Simulation summary

Sr$_2$ZnMoO$_6$ (Fm$\bar{3}$m), pressurized to 5 GPa; PBE; calculated lowest direct band-gap energy E$_{dir}$: 2.340 eV